DFT results

NbCuNi6 (Cmmm), -2% biaxial strain in the (001) plane
functional: PBEsol
electronic density of states near the Fermi level (within about 0.2 eV): 0.999 states/eV per atom
strain energy per atom: 10.41 meV atom⁻¹
half-trace of the in-plane stress tensor (compression negative): -7.599 GPa

Pd4S (P-421c), +2% uniaxial strain along [110], other dimensions held
functional: LDA
electronic density of states near the Fermi level (within about 0.2 eV): 0.557 states/eV per atom

MoNbRu₄ (P6̄m2)
functional: rMS-RPBEl
remark: doubtful: the average over energy may be far from the value at the Fermi level itself, and can even change the other way
electronic density of states near the Fermi level (within about 0.2 eV): 0.444 states/eV per atom

Co2Pt2IrAl (P4mm), on the lattice of Co2Pt2NiAl
functional: optB86b-vdW
electronic density of states near the Fermi level (within about 0.2 eV): 1.043 states/eV per atom
spin polarization near E_F: -38.67 %
max. atomic spin moment m_s: 1.789 μB

VTaP2 (Pmc21)
functional: r²SCAN+SOC
electronic density of states near the Fermi level (within about 0.2 eV): 0.438 states/eV per atom

ScHfZr3 (Cm), +2.4% biaxial strain in the (001) plane
functional: r2SCAN
electronic density of states near the Fermi level (within about 0.2 eV): 1.460 states/eV per atom
strain energy per atom: 10.15 meV atom⁻¹
half-trace of the in-plane stress tensor (compression negative): 2.774 GPa

MoSSe₃Ti (P3m1), biaxial ε_∥ = -0.8%, (0001) plane
functional: rVV10
electronic density of states near the Fermi level (within about 0.2 eV): 0.350 states/eV per atom
strain energy per atom: 1.514 meV atom⁻¹
half-trace of the in-plane stress tensor (compression negative): -1.481 GPa

SiTiW (P4/nmm)
functional: PBEsol
electronic density of states near the Fermi level (within about 0.2 eV): 0.677 states/eV per atom